Calculated properties

Sn_5 cluster on monolayer MoTe2, lowest-energy structure found, unreacted with the surface | rev-vdW-DF2 (remark: the same calculation in r2SCAN+rVV10 missed its lab check; the program warned about an electronic state) | per-atom atomization energy of the supported cluster, to free atoms and the bare surface 2.65 eV